reaction cymene* → cyclo[C(C(CH3)2)CHCHC(CH3)CHCH]* + H* on Ru(10-11), cymene: p-cymene / rev-vdW-DF2 (remark: this method missed its lab check) / forward barrier Ea,fwd, referenced to the adsorbed reactant 0.11 eV / saddle-point energy with respect to the gaseous reactant -2.87 eV
the reaction CCCCC* → CCC* + C2* on Mo(110) / RPBE//rev-vdW-DF2 / forward barrier Ea,fwd, referenced to the adsorbed reactant 0.59 eV